Ti(OiPr)4 adsorbed on bare In0.5Ga0.5As(110), coverage 0.51 per nm², intact | r²SCAN+rVV10 (remark: the alloy is an ordered stand-in) | shortest bond length between an Ti atom of the adsorbate and an As atom of the surface: 3.10 Å | shortest bond length between an O atom of the adsorbate and an In atom of the surface: 2.33 Å | shortest bond length between an O atom of the adsorbate and an Ga atom of the surface: 2.07 Å | largest Ti-O bond length change, adsorbed minus free molecule: 0.118 Å | largest C-O bond length change, adsorbed minus free molecule: 0.055 Å